r²SCAN+rVV10 gives ScPt (110)/MgSe2 (110) a d_min (film–substrate) of 2.45 Å and an interfacial dipole energy of -0.34 eV. r²SCAN+rVV10 predicts that Al5C3N (0001)/BP (111)B has an interfacial work of separation of 3.06 J m⁻², a d_min (film–substrate) of 1.65 Å and an interfacial dipole energy of -2.73 eV.